{"compound": "Ag8Ru8O27", "space_group": "R3m, rhombohedral", "method": "r²SCAN", "shear modulus [GPa]": 82, "Young's modulus [GPa]": 208}
{"compound": "Rh2Ge3Te3", "space_group": "R-3, rhombohedral", "method": "r²SCAN", "shear modulus [GPa]": 62, "Young's modulus [GPa]": 153}
{"compound": "Mo4PtGaN2 (001)", "space_group": "P2/m, monoclinic", "method": "r²SCAN", "surface energy [J/m2]": 1.31}
{"compound": "Zr2SnO5", "space_group": "P2_1/c, monoclinic", "method": "HSE06", "theoretical band gap [eV]": 3.14}
{"compound": "LaTa3W2MoS12", "space_group": "P3", "method": "HSE06", "theoretical band gap [eV]": 0.55}
{"compound": "Ga2O3", "space_group": "R-3m, rhombohedral", "method": "DD-r2SCANH with spin-orbit coupling", "excess of the least direct gap over the band gap by DD-r2SCANH [eV]": 0.31}
{"compound": "AgPt2SeS2", "space_group": "C2/m, monoclinic", "system": "neutral vacancy on the Ag sublattice (VAg)", "method": "r2SCAN+rVV10", "change of the net moment by a vacancy [μB]": 0.00}
{"compound": "SrPdO3", "space_group": "Pnma, orthorhombic", "method": "r2SCAN+rVV10", "volume [Å³/atom]": 12.3}
{"compound": "Sr9B8O7N12", "space_group": "Pm", "method": "r2SCAN+rVV10", "volume [Å³/atom]": 13.7}
{"compound": "Ni4O3", "space_group": "P2/m", "system": "(110) surface", "method": "RPBE", "adsorption energy of H by RPBE [eV]": -0.41}
{"compound": "Li2SnSe3", "space_group": "Cmc2_1, orthorhombic", "method": "HSE06", "theoretical band gap [eV]": 2.52}
{"compound": "Sc4IrGa12", "space_group": "Im-3m", "method": "r²SCAN", "theoretical band gap [eV]": 0.00}
{"compound": "Sr3Al2N4", "space_group": "Pnna, orthorhombic", "method": "r²SCAN", "net moment [μB/atom]": 0.00}
{"compound": "LiBa2ScSi2", "space_group": "P-4m2, tetragonal", "method": "r2SCAN+rVV10", "shear modulus [GPa]": 22, "Young's modulus [GPa]": 55}
{"compound": "Li2HgAl2S5 (401)", "space_group": "C222_1, orthorhombic", "method": "r²SCAN", "surface energy [J/m2]": 0.57}
{"compound": "Mg3WN4", "space_group": "Pmn21", "method": "HSE06", "volume [Å³/atom]": 12.8}